Computed values

one Ru atom adsorbed on Cu(100) containing 25 at.% Ru in the topmost layer by GGA-PBEsol (remark: not checked against measurements; the added element's arrangement is assumed) -> lowest hopping diffusion barrier 1.119 eV, Ea for exchange with a surface atom 0.402 eV